Task: estimate the r²SCAN+rVV10 result for a metal-ferroelectric-metal stack of (001)-oriented Pca2_1 HfO<sub>2</sub> and Co-terminated CoSi<sub>2</sub>(001) at zero bias (8 cation planes thick, fluorite-type CoSi2 strained to fit the film, abrupt single-domain model, polarization counted from cubic fluorite, polarized from bottom to top, with one O moved from the film's outermost layer into the electrode at the bottom interface, one per 52 Å², neutral cell) (remark: not checked against measurements; the electrode is strained by up to 5.6%).
Answer: distance from the vacancy to the nearest Si atom after relaxation 2.46 Å, distance from the vacancy to the nearest O atom after relaxation 2.28 Å, distance from the vacancy to the nearest Hf atom after relaxation 1.98 Å, distance from the vacancy to the nearest Co atom after relaxation 1.76 Å, nearest Si distance from the moved O, relaxed geometry 1.68 Å and distance from the moved O to the nearest O (after relaxation) 2.51 Å